{"compound": "a-HfO2 (6.7 F/nm²)", "system": "surface O atom (bonded to H and 3 Hf; 3.5 Å below the adsorbate-free surface's top heavy atom) beside reacted HCOOH (split into CHO2 (on Hf) and H (on O)), θ = 0.84 nm⁻²", "method": "PBEsol ΔSCF on r2SCAN+rVV10 geometries", "remark": "its lab check passed, but had no case like this; one small patch, and a learned potential made the glass; the surface is metastable, as it has a lower form; other products may be lower", "EB(O 1s) (adsorbate-free surface E_vac = 0, calibrated to one experimental line) [eV]": 537.90, "O 1s core-level shift with respect to the substrate line [eV]": 2.13}
{"compound": "α-cristobalite SiO2(101) with 4.9 single silanols per nm²", "system": "O atom (in C3H9O2Si; bonded to C and Si; accepting an H bond from O; one of 2 alike) of the adsorbed product of the step O-H* + SiMe(OMe)3 → O-SiMe(OMe)2* + MeOH, coverage 0.61 per nm²", "method": "PBEsol ΔSCF on r2SCAN+rVV10 geometries", "remark": "its lab check passed, but had no case like this; the product may have lower forms", "EB(O 1s) (adsorbate-free surface E_vac = 0, calibrated to one experimental line) [eV]": 538.52, "O 1s core-level shift with respect to the substrate line [eV]": 0.58}